First-principles data

| Formula | Space group | Case | Theory | Pb solution enthalpy [eV] | ΔH_sol(Pb) at saturation [eV] | Pb impurity relaxation volume Ω_rel [Å³] |
|---|---|---|---|---|---|---|
| tantalum niobium carbide TaNb₃C₄ | Cmmm, no. 65 | isolated Pb impurity | r2SCAN | 6.31 | 6.31 | 8.7 |